DFT results

Task: estimate the r²SCAN result for BaCa$_2$O$_3$ (P-3m1).
Answer: heat of formation -2.98 eV atom⁻¹

Q: What does r²SCAN+rVV10 give for LaOSe (Cmce)?
A: The heat of formation is -2.87 eV atom⁻¹.

Task: estimate the r²SCAN result for La$_5$Si$_3$O$_{13}$ (P6$_3$/m).
Answer: heat of formation -3.50 eV atom⁻¹

Q: What does revTPSS give for Pd4Ga3Ge (R3)?
A: The heat of formation is -0.68 eV atom⁻¹.

Task: estimate the HSE06 result for Y$_3$InO$_6$ (Ia-3).
Answer: heat of formation -3.17 eV atom⁻¹

Task: estimate the r²SCAN result for GeO$_2$ (germanium dioxide) (I-42d).
Answer: heat of formation -1.75 eV atom⁻¹
When GeO2 (phase not stated) is measured, the formation enthalpy is -131.7 kcal/mol (298 K).

Task: estimate the r²SCAN result for Pu$_2$ZnGa$_3$ (P6$_3$/mmc).
Answer: heat of formation -0.49 eV atom⁻¹

Task: estimate the r²SCAN result for Y$_2$ReTc$_3$ (P6$_3$/mmc).
Answer: heat of formation -0.18 eV atom⁻¹

Q: What does PBEsol give for Zr$_4$Zn$_2$O (C2/m)?
A: The heat of formation is -0.98 eV atom⁻¹.

Q: What does r²SCAN give for ZnZr$_4$N$_3$ (P6$_3$/mmc)?
A: The heat of formation is -1.51 eV atom⁻¹.

Task: estimate the r²SCAN result for ZnIn$_2$GeN$_4$ (Pmn2$_1$).
Answer: heat of formation -0.20 eV atom⁻¹

Q: What does r²SCAN+U give for Y$_5$V$_2$O$_{12}$ (P-1)?
A: The heat of formation is -3.51 eV atom⁻¹.

Q: What does r²SCAN give for LiHf$_3$H$_8$ (Pm-3m)?
A: The heat of formation is -0.53 eV atom⁻¹.

Q: What does r²SCAN+rVV10 give for Sc$_4$Rh (I4/m)?
A: The heat of formation is -0.40 eV atom⁻¹.

Task: estimate the r²SCAN+rVV10 result for CuAlTeSe (Cc).
Answer: heat of formation -0.55 eV atom⁻¹

Task: estimate the r²SCAN+rVV10 result for HfOs2 (I41/amd).
Answer: heat of formation -0.16 eV atom⁻¹